cyclo[CH(SiCl2)CHCHCHCH] adsorbed on Si-terminated hexagonal MoSi2(10-11) by rev-vdW-DF2 (remark: some starts fell apart, so it may be short-lived) → shortest Si-Mo distance (adsorbate Si, surface Mo) 2.57 Å, shortest bond from adsorbate Si to surface Si 2.83 Å, shortest C-Si distance (adsorbate C, surface Si) 1.92 Å, max. Cl-Si bond length (adsorbate) 2.17 Å, intramolecular Si–C bond length of the adsorbed species 1.92 Å, d_max(C-C) within the adsorbate 1.56 Å
SiF2I adsorbed on Si-terminated Mo5Si3(110) by rev-vdW-DF2 → shortest Si-Mo distance (adsorbate Si, surface Mo) 2.46 Å, shortest bond from adsorbate Si to surface Si 2.92 Å, shortest I-Mo distance (adsorbate I, surface Mo) 2.95 Å, intramolecular F–Si bond length of the adsorbed species 1.62 Å, intramolecular Si–I bond length of the adsorbed species 2.61 Å
SiH₂Cl₂ on clean Mo(110), not dissociated, surface concentration 0.89E14 cm-2 by vdW-DF2 (remark: at best metastable, as a reacted form is lower in r2SCAN+rVV10) → shortest adsorbate–surface Si–Mo distance 2.56 Å
SiF₃ adsorbed on the Si-terminated Mo₃Si(110) surface by rev-vdW-DF2 → shortest Si-Mo distance (adsorbate Si, surface Mo) 2.54 Å, intramolecular F–Si bond length of the adsorbed species 1.62 Å